LAK on r²SCAN geometries gives S-substituted cubic BN (F-43m) ([S] = 5.3×10²¹ cm⁻³, 6.25% of N sites) (neutral dopants on a regular lattice, r2SCAN cell of the dopant-free crystal, SOC off) (remark: the same calculation in HSE06 missed its lab check) a computed energy gap change of the dopant-free host with an equal number of excess electrons in a homogeneous neutralizing background of -0.099 eV, an optical effective mass m*_opt of the dopant-free host with as many extra electrons and a uniform neutralizing background of 0.482 m_e and an unscreened plasma energy E_p of the undoped host with an equal conduction-electron density on a uniform positive background of 3.90 eV.